Calculated properties

Calculations on Ba4TeS3 (Pm-3m, No. 221) with revPBE yield an alloy formation enthalpy from the Fm-3m parent compounds BaS and BaTe of 70.40 meV atom⁻¹.